DFT results

TaNbW₂SSe₇ (space group Pm) was studied in PBE+D3(BJ), where its volume equals 20.2 Å³ per atom.
An isolated sheet of TlGaSeTe (space group R3m) (2 layers) was studied in PBE+D3(BJ) (remark: doubtful), where its ionization potential equals 5.90 eV.
A neutral native C interstitial in Nb₂CN (space group R3̄m) (28-atom cell) was studied in DFT (PBEsol), where its density of states within about 0.4 eV of the Fermi level equals 0.337 states/eV per atom.
An isolated sheet of 1T-PtSSe (3 layers) was studied in PBE+D3(BJ) (remark: doubtful), where its work function equals 5.58 eV.
Within DFT (PBEsol), hexagonal ReB₂(101̄0) surface (10.0 Å film) is found to have a density of states within about 0.2 eV of the Fermi level of 0.283 states/eV per atom.
Ga substituting for Si in BaSi₂ (space group P6/mmm) (1 in 24) was studied in DFT (PBEsol) (remark: doubtful: the cells may differ in a second way, such as a distortion that only some of them made, so their differences needn't come from the stated change), where its lattice constant a equals 4.106 Å, its lattice constant c equals 5.038 Å and its change in volume per atom equals 0.801 %.
Within MACE-MPA-0 (machine-learned potential), Mg₃ZnO₄ (space group R3̄m) is found to have a volume of 9.8 Å³ per atom.
HfZrGeSiO₈ (space group I4̄) was studied in MACE-MPA-0+D3(BJ) (machine-learned potential), where its volume equals 10.3 Å³ per atom.
InGa₂AlAsN₃ (space group Cm) was studied in r2SCAN meta-GGA, where its mean distance from N to its 4 nearest neighbours equals 2.067 Å and its mean distance from As to its 4 nearest neighbours equals 2.443 Å.
A neutral Au vacancy in YAuPb (space group F-43m) (24-atom cell, from the pure elements) was studied in DFT (PBEsol), where its formation energy equals 1.64 eV.
Within revPBE+D3(BJ), Bi substituting for Zn in MgZnSn₂O₆ (space group R3) (1 in 4) (remark: doubtful: it includes the strain energy of another functional's geometry) is found to have a substitution energy of 2.55 eV.
Within HSE06@PBE, the (010) surface of SnSi5 (space group Imm2) (17.8 Å film, hydrogen-capped) is found to have an ionization potential of 4.60 eV.
TaZrN(100) surface (space group P4/nmm) (6.2 Å film) was studied in DFT (PBEsol), where its theoretical band gap equals 0.00 eV.
Within DFT (PBE), alpha-WB(110) surface (space group I4₁/amd) (5.5 Å film) (remark: doubtful: it includes the strain energy of another functional's geometry) is found to have a surface energy of 2.61 J/m².
monoclinic As₂Te₃(100) surface (7.0 Å film) was studied in PET-MAD-S 1.6 (machine-learned potential), where its surface energy equals 0.09 J/m².
Within r2SCAN meta-GGA, a neutral N monovacancy in ScInN₂ (space group R3̄m) (under +1.6% of biaxial strain in the (0001) plane ({111} on the underlying cubic axes), 28-atom cell, from the pure elements) (remark: doubtful: it includes the strain energy of another functional's geometry) is found to have a formation energy of 3.45 eV.